a Ge dangling bond (backed by two Ge and one O) near the interface of Al2O3 on Ge(001), 0.9 Å into the Ge from interface 1, the upper (001) face of Ge against Al2O3, total charge +1, reaction: Ge-H + H on an anion → bare Ge + H2 by DFT (r2SCAN) (remark: one path at one site in one model; not checked against measurements) -> energy of the initial state with respect to a lone neutral dangling bond, a free H<sub>2</sub> molecule and a hole at the Ge VBM -0.86 eV, energy at the top of the reaction barrier, taking an isolated uncharged dangling bond plus free H<sub>2</sub> plus a hole at the germanium valence-band top as zero 0.80 eV
Ge dangling bond with three Ge back-bonds in the near-interface region of Ge(001) covered by GeO<sub>2</sub>, 1.5 Å into the Ge from interface 2, total charge +1, reaction: Ge-H + H in a bond of the channel → bare Ge + H2 by hybrid DFT (HSE06) (remark: one path at one site in one model; the reactants have a lower arrangement; not checked against measurements) -> energy of the initial state with respect to a lone neutral dangling bond, a free H<sub>2</sub> molecule and a hole at the Ge VBM 0.50 eV